ZrPd4Au3 (I4/mmm) was studied in r²SCAN, where its V/N equals 16.5 Å³/atom.
Within r2SCAN+rVV10, Li2Nb4O11 (C2/m) is found to have a conduction-band mass along the layers of 1.0 m_e, a DOS effective mass md* of the conduction band of 3.1 m_e, a NC (300 K) of 1.4e+20 per cm³, an energy difference between the first and second conduction bands of 0.70 eV, a hole effective mass mh* of 5.6 m_e and a hole effective mass parallel to the layers of 7.2 m_e.
La3Mg7Ag4 (C2/m) was studied in r²SCAN, where its color coordinate L* equals 85, its a* coordinate in CIELAB color space equals -1, its CIELAB b* equals 7 and its C* (CIELAB color) equals 7.
Cs2B12H12 (Fm-3) was studied in r²SCAN, where its K0 equals 11 GPa.
Within r2SCAN shifted to the HSE06 gap, LiHfF5 (C2/c) is found to have a refractive index at 589 nm for light polarized along c of 1.40, a refractive index along the b axis at 589 nm of 1.44 and a n(589 nm) for E ⊥ bc of 1.44.
AgMgCo2F8 (Amm2) was studied in r2SCAN+U shifted to the HSE06 gap, where its computed absorption edge offset above Eg equals 0.00 eV, its direct optical absorption onset E_onset at 10 μm⁻¹ equals 0.89 eV, its direct contribution to the absorption coefficient at 589 nm equals 4.9 per μm and its η_max of an ideal 0.5 μm thick solar cell (direct transitions only) equals 21.0 %.
Within r²SCAN, LaZnGa2Al (I-4m2) is found to have an E_form of -0.58 eV atom⁻¹.
FeCo (P4mm) was studied in r²SCAN, where its Bader partial charge averaged over Fe sites equals 0.20 e and its Bader partial charge averaged over Co sites equals -0.20 e.
Within r²SCAN, CeNp2Zr3N6 (C2/m) is found to have a N(EF) with SOC of 0.54 per eV per atom.
Within r²SCAN, Pd4AgAu (Cmmm) is found to have a Bader partial charge averaged over Pd sites of -0.01 e, a Bader partial charge averaged over Ag sites of 0.23 e and a Bader partial charge averaged over Au sites of -0.19 e.
Sn2Se3 (P-3m1) was studied in r2SCAN+rVV10, where its g(EF) equals 0.32 per eV per atom.
Mn5Ru3 (Pmmm) was studied in r²SCAN, where its net magnetic moment μ equals 1.32 μ_B/atom.
Hf4VRu5 (P4/mmm) was studied in r²SCAN, where its distance between the nearest vanadium and ruthenium atoms equals 2.68 Å and its distance between the nearest hafnium and ruthenium atoms equals 2.77 Å.
Sc4SiSb (P21/m) was studied in r²SCAN, where its ρλ along the worst axis equals 89.6 ×10⁻¹⁶ Ω m².
Mg4RhPt3 (I4/mmm) was studied in r²SCAN, where its color coordinate L* equals 85, its a* coordinate in CIELAB color space equals 0.00, its CIELAB b* equals 6 and its C* (CIELAB color) equals 6.
HfMnSi (P-62m) was studied in r²SCAN, where its computed E_gap equals 0.00 eV.